{"compound": "ordered BaZr₀.₅Ti₀.₅O₃", "space_group": "#123", "system": "(100)-plane biaxial strain: -0.5%", "method": "PBEsol", "remark": "doubtful", "conduction-band effective mass [m₀]": 0.66}
{"compound": "Zr2SiGeO8", "space_group": "Pmmm", "system": "-1% biaxial strain in the (010) plane", "method": "PBEsol", "conduction-band effective mass [m₀]": 0.47}